First-principles data

DFT-PBEsol run on trigonal cadmium mercury sulfide Cd₄HgS₅ [P3m1, no. 156], [0001] axis strained by +1.6%, remaining dimensions unchanged finished: conduction-band effective mass = 0.08 m0
DFT-PBEsol run on rhombohedral intermetallic La₂Ag₄ZnPb [R3̄m, no. 166] finished: calculated bandgap energy = 0.00 eV